Computed values

DFT-r2SCAN gives substitutional Ge on the As site (Ge_As) (site 2 of 2) in Be₂Si₂PAs₃ (space group C2, No. 5) (1 of 24 replaced) (remark: doubtful: the k-mesh, or the interpolation on it, may be too coarse) a mean dopant–neighbour distance over the 4 closest atoms of 2.299 Å.